Simulation summary

According to GGA-PBEsol, tetragonal GeIn2S2Te2 in I-4m2, no. 119 has a formation energy from the elements of -0.18 eV per atom. At the GGA-PBEsol level, trigonal tantalum niobium molybdenum phosphide Ta2NbMoP4 in P3m1, no. 156 shows a formation energy from the elements of -0.97 eV per atom. According to PBE+U, orthorhombic europium nickel phosphide Eu2NiP3 in Pnma, no. 62 has a formation energy from the elements of -0.82 eV per atom. According to DFT-LDA, tetragonal palladium gold silver antimonide PdAu2Ag2Sb in P-4m2, no. 115 has a formation energy from the elements of 0.17 eV per atom. According to RPBE, trigonal GeSi3O8 in P3m1, no. 156 (remark: doubtful: it includes the strain energy of another functional's geometry) has a formation energy from the elements of -2.33 eV per atom. According to SevenNet-l3i5+D3(BJ) (machine-learned potential), rhombohedral cadmium zinc selenide CdZnSe2 in R3m, no. 160 has a formation energy from the elements of -0.59 eV per atom. According to GGA-PBE, orthorhombic manganese cobalt gallium nitride Mn3Co3Ga2N2 in Pmmm, no. 47 (remark: doubtful: it includes the strain energy of another functional's geometry) has a formation energy from the elements of -0.22 eV per atom. At the GGA-PBE level, ScPb2VO6 in P4/mmm shows a formation energy from the elements of -2.03 eV per atom. According to r2SCAN meta-GGA, hexagonal intermetallic KCu4In6 in P-6m2, no. 187 has a formation energy from the elements of -0.05 eV per atom. According to MACE-MPA-0 (machine-learned potential), tetragonal rubidium silver copper bromide RbAgCuBr4 in P4/nmm, no. 129 has a formation energy from the elements of -0.79 eV per atom. At the GGA-PBEsol level, Pb2RuGeO6 in I4/m shows a formation energy from the elements of -1.21 eV per atom. At the MACE-MPA-0+D3(BJ) (machine-learned potential) level, hexagonal indium copper gallium oxide InCuGa2O4 in P-6m2, no. 187 shows a formation energy from the elements of -1.55 eV per atom. At the PET-OMat-S (machine-learned potential) level, Cs2LiInCl6 in P4/mmm shows a formation energy from the elements of -1.76 eV per atom. According to optB86b-vdW, RbScRu2O6 in I-42m (remark: doubtful: it includes the strain energy of another functional's geometry) has a formation energy from the elements of -1.72 eV per atom. According to DFT-LDA, CdSnO2 in P4mm has a formation energy from the elements of -1.29 eV per atom. According to DFT-LDA, trigonal Zr5S2Se8 in P-3m1, no. 164 (remark: doubtful: it includes the strain energy of another functional's geometry) has a formation energy from the elements of -1.41 eV per atom. At the optB88-vdW level, trigonal Mo2Ti2S7Se in P3m1, no. 156 (remark: doubtful: it includes the strain energy of another functional's geometry) shows a formation energy from the elements of -1.14 eV per atom. According to PET-OMat-S (machine-learned potential), tetragonal intermetallic HfZrGa6 in I4mm, no. 107 has a formation energy from the elements of -0.42 eV per atom. According to r2SCAN meta-GGA, monoclinic magnesium tin oxide MgSn3O4 in Cm, no. 8 has a formation energy from the elements of -1.65 eV per atom. At the RPBE level, tetragonal intermetallic Fe3Co2Mn in P4/mmm, no. 123 (remark: doubtful: it includes the strain energy of another functional's geometry) shows a formation energy from the elements of 0.01 eV per atom. At the BLYP level, orthorhombic intermetallic CaBi2 in Cmcm, no. 63 shows a formation energy from the elements of -0.53 eV per atom. At the DFT-LDA level, monoclinic zirconium tin oxide ZrSn3O8 in P2, no. 3 (remark: doubtful: it includes the strain energy of another functional's geometry) shows a formation energy from the elements of -2.46 eV per atom. At the GGA-PBE level, Ba2HfPbO6 in P4/mmm shows a formation energy from the elements of -2.52 eV per atom. At the PET-OMAD-S (machine-learned potential) level, cubic germanium disulfide in Pa-3, no. 205 (remark: doubtful: it includes the strain energy of another functional's geometry) shows a formation energy from the elements of -0.03 eV per atom. Experimentally, GeS2 (phase not stated) has a formation enthalpy of -125.4 kJ/mol (298 K).